AlGa$_3$P$_4$ (P3m1), uniaxial strain ∥ [0001]: -1% / DFT-PBEsol / lattice constant a: 3.846 Å / lattice constant c: 12.52 Å / density: 3.728 g/cm³ / mean distance to the nearest neighbour: 2.351 Å / shortest distance from P to its first shell of neighbours: 2.349 Å / longest distance from P to its first shell of neighbours: 2.362 Å
MgO$_2$Zn (Pm), (010)-plane biaxial strain: +2% / DFT-PBE / lattice constant a: 5.807 Å / lattice constant b: 3.241 Å / lattice constant c: 10.66 Å / density: 4.027 g/cm³ / mean distance to the nearest neighbour: 2.005 Å / shortest distance from Zn to its first shell of neighbours: 2.014 Å
O$_4$ScTa (Cmmm), pressure: 15 GPa / DFT-PBEsol / lattice constant a: 6.519 Å / lattice constant b: 6.641 Å / lattice constant c: 3.074 Å / density: 7.234 g/cm³ / mean distance to the nearest neighbour: 1.965 Å / mean distance from the Sc site to its 6 nearest neighbours: 2.042 Å
Pb$_3$SSe$_2$ (C2/m), (001)-plane biaxial strain: +2.4% / DFT (r2SCAN) / lattice constant a: 7.661 Å / lattice constant b: 13.27 Å / lattice constant c: 4.281 Å / density: 7.705 g/cm³ / mean distance to the nearest neighbour: 3.051 Å / shortest distance from Se to its first shell of neighbours: 3.083 Å